When NaLuS2 [R-3m] (on the r2SCAN structure) is calculated with LC-ωPBE, the computed least direct gap is 9.42 eV.
We ran HSE06+D3 on sanmartinite (ZnWO4) and found that its elastic constant C33 is 308 GPa, its elastic constant C44 is 72.4 GPa and its elastic constant C66 is 29.2 GPa.